* amorphous form of InGaZnO4, In atom (bonded to 5 O; to 6 O without the defect; 2.65 Å from the defect) at an O vacancy holding one H (charge +1; as H on metal; the missing O was bonded to 2 In and 2 Zn; nearest metals In at 2.0 Å, Zn at 2.2 Å, Zn at 2.2 Å, In at 2.6 Å and Zn at 3.2 Å): HSE06 on r2SCAN geometries (remark: such values missed their lab check, which had only other elements; a learned potential made the glass) C_Q (e²qQ/h) of ¹¹⁵In 186 MHz